First-principles data

Formula  Space group  Theory  Remark  Result
Sr4Br3Cl5  Pm  DFT (PBEsol)  doubtful  directionally averaged hole effective mass (harmonic mean) 1.625 m₀
BaCdO2  P3121  optPBE-vdW  doubtful  directionally averaged hole effective mass (harmonic mean) 5.229 m₀
AlGaAsSb  Cc  DFT-LDA  -  directionally averaged hole effective mass (harmonic mean) 0.139 m₀; shear modulus (VRH average) 38.09 GPa; isotropic Young's modulus in the Voigt–Reuss–Hill (VRH) scheme 95.43 GPa; max. Γ phonon freq. (computed cell) 350.1 cm⁻¹; alloy formation enthalpy from the I-42d parent compounds Al2AsSb and Ga2AsSb 3.522 meV per atom; ν_H 0.253
Mg4SnSiO8  F-43m  SOGGA11  -  directionally averaged hole effective mass (harmonic mean) 3.688 m₀; shear modulus (VRH average) 67.31 GPa; isotropic Young's modulus in the Voigt–Reuss–Hill (VRH) scheme 173.3 GPa; max. Γ phonon freq. (computed cell) 757.6 cm⁻¹; alloy formation enthalpy from the Fd-3m parent compounds Mg2SiO4 and Mg2SnO4 24.07 meV per atom; ν_H 0.287
BaTeI  Immm  r2SCAN meta-GGA  -  directionally averaged hole effective mass (harmonic mean) 1.324 m₀
K2AuF  R-3m  vdW-DF2  -  directionally averaged hole effective mass (harmonic mean) 2.078 m₀; shear modulus (VRH average) 9.00 GPa; isotropic Young's modulus in the Voigt–Reuss–Hill (VRH) scheme 23.62 GPa; single-crystal elastic constant C11 27.55 GPa; single-crystal elastic constant C12 14.88 GPa
BaPtWO6  P312  AM05  -  directionally averaged hole effective mass (harmonic mean) 1.386 m₀
Na2LiPO4  I-42m  r2SCAN meta-GGA  -  directionally averaged hole effective mass (harmonic mean) 3.550 m₀
CuAgAl2S2Se2  P1  DFT (PBEsol)  -  directionally averaged hole effective mass (harmonic mean) 0.483 m₀; shear modulus (VRH average) 25.61 GPa; isotropic Young's modulus in the Voigt–Reuss–Hill (VRH) scheme 68.87 GPa; ν_H 0.345; polycrystalline P-wave velocity 4.929 km s⁻¹
LiCd2InSe4  I-42m  r2SCAN meta-GGA  -  directionally averaged hole effective mass (harmonic mean) 0.378 m₀; max. Γ phonon freq. (computed cell) 326.3 cm⁻¹
Mg2Cd3Se2S3  Cm  DFT (PBEsol)  -  directionally averaged hole effective mass (harmonic mean) 0.405 m₀; shear modulus (VRH average) 16.62 GPa; isotropic Young's modulus in the Voigt–Reuss–Hill (VRH) scheme 45.32 GPa; max. Γ phonon freq. (computed cell) 338.5 cm⁻¹; alloy formation enthalpy from the Cm parent compounds Mg2Cd3Se5 and Mg2Cd3S5 2.949 meV per atom; ν_H 0.364
Cu2GaScS4  I-42m  DFT-LDA  -  directionally averaged hole effective mass (harmonic mean) 1.083 m₀
LaScV2O8  I-4m2  WC  doubtful  directionally averaged hole effective mass (harmonic mean) 1.463 m₀
Cu2C4N2H4IBr  P1  r²SCAN+D3(BJ)  doubtful  directionally averaged hole effective mass (harmonic mean) 1.218 m₀
Fr2NaGaCl5F  I4mm  N12  -  directionally averaged hole effective mass (harmonic mean) 1.572 m₀
CsBrI2  R-3m  OFR2  doubtful  directionally averaged hole effective mass (harmonic mean) 1.575 m₀